Simulation summary

DFT-PBE predicts that Cr3Co3GaAs2 (P-62m) has an enthalpy of formation of -0.13 eV/atom.

DFT-PBE predicts that hexagonal GaNZr₂ (P6₃/mmc) has an enthalpy of formation of -1.16 eV/atom.

DFT-r2SCAN predicts that tetragonal H₄Na₂Pt (P4/mmm) has an enthalpy of formation of -0.45 eV/atom.

DFT-r2SCAN predicts that LiNdBi6 (Fm-3m) has an enthalpy of formation of -0.28 eV/atom.

DFT-r2SCAN predicts that hexagonal GeO₂ (P6₃mc) has an enthalpy of formation of -1.72 eV/atom. As measured, GeO2 (phase not stated) has a formation enthalpy of -580 kJ/mol (298 K).

PBE0 gives rhombohedral CaF₃Li (R3c) an enthalpy of formation of -3.62 eV/atom.

DFT-r2SCAN predicts that tetragonal BIr₆Lu₂ (P4/mmm) has an enthalpy of formation of -0.68 eV/atom.

r2SCAN+rVV10 predicts that cubic Be₄F₆Se (F4̄3m) has an enthalpy of formation of -2.94 eV/atom.